Sm2O2Se(01-11)/copper vanadium selenide (100) by r2SCAN+rVV10 → minimum interfacial distance 2.43 Å
lithium(111)/tungsten diselenide (0001) by r2SCAN+rVV10 → minimum interfacial distance 2.54 Å, interfacial dipole energy -1.19 eV
hexagonal boron nitride (0001)/chromium disilicide (10-10) by r2SCAN+rVV10 → minimum interfacial distance 2.27 Å
CdZnTe2(100) [zincblende (110)]/SiC2N4(100) by r2SCAN+rVV10 → minimum interfacial distance 1.89 Å
palladium(111)/hafnium disulfide (0001) by r2SCAN+rVV10 → minimum interfacial distance 2.25 Å, interfacial dipole energy -0.04 eV
nickel disilicide (110)/InGa3N4(010) [wurtzite (11-20)] by r2SCAN+rVV10 → minimum interfacial distance 1.81 Å, interfacial dipole energy 0.82 eV
copper dialuminide (101)/hexagonal zinc sulfide (10-10) [4H polytype] by r2SCAN+rVV10 → minimum interfacial distance 2.32 Å, interfacial dipole energy -0.24 eV
tantalum phosphide (101)/In4Sn3O12(01-1) by r2SCAN+rVV10 → minimum interfacial distance 2.00 Å, interfacial dipole energy 0.11 eV
dimolybdenum nitride (001)/calcium selenide (100) by r2SCAN+rVV10 → minimum interfacial distance 2.47 Å, interfacial dipole energy 1.07 eV
Fm-3m TiC(100) on Fm-3m GeTe(100) by r2SCAN+rVV10 → minimum interfacial distance 2.14 Å, interfacial dipole energy 0.01 eV
dinickel silicide (001)/ruthenium monosilicide (100) by r2SCAN+rVV10 → minimum interfacial distance 2.19 Å, interfacial dipole energy -0.10 eV
pentamolybdenum trisilicide (101)/tristrontium silicate (110) by r2SCAN+rVV10 → minimum interfacial distance 1.96 Å, interfacial dipole energy 2.69 eV
ErMg(100)/InGaAs2(001) [zincblende (100)] by r2SCAN+rVV10 → minimum interfacial distance 2.67 Å, interfacial dipole energy -1.28 eV
Fm-3m Cu(111) on Cmce P(010) by r2SCAN+rVV10 → minimum interfacial distance 2.31 Å, interfacial dipole energy 0.33 eV
niobium phosphide (101)/barium zincate (10-10) by r2SCAN+rVV10 → minimum interfacial distance 1.94 Å, interfacial dipole energy 2.62 eV
diplatinum silicide (112)/AlGaAs2(100) [zincblende (110)] by r2SCAN+rVV10 → minimum interfacial distance 2.44 Å, interfacial dipole energy 0.70 eV
Co2FeGa(111)/scandium oxysulfide (0001) by r2SCAN+rVV10 → minimum interfacial distance 1.94 Å, interfacial dipole energy 0.38 eV
I4/mmm In(101) on P-3m1 Ag2BaS2(0001) by r2SCAN+rVV10 → minimum interfacial distance 2.81 Å, interfacial dipole energy -0.12 eV
titanium monoselenide (10-10)/barium fluoride (110) by r2SCAN+rVV10 → minimum interfacial distance 3.22 Å, interfacial dipole energy 0.18 eV
platinum manganese (110)/neodymium oxytelluride (102) by r2SCAN+rVV10 → minimum interfacial distance 1.97 Å, interfacial dipole energy 1.37 eV
PtIn2(111)/scandium nitride (100) by r2SCAN+rVV10 → minimum interfacial distance 2.37 Å, interfacial dipole energy 0.90 eV
LiPd(10-10)/AlGa3N4(010) [wurtzite (11-20)] by r2SCAN+rVV10 → minimum interfacial distance 1.99 Å, interfacial dipole energy 0.11 eV
Fm-3m NiSi2(111) on Fm-3m HgF2(111) by r2SCAN+rVV10 → minimum interfacial distance 1.65 Å, interfacial dipole energy -1.07 eV
P-3m1 Ti2O(01-11) on I-42d CuBS2(110) by r2SCAN+rVV10 → minimum interfacial distance 2.31 Å, interfacial dipole energy -0.76 eV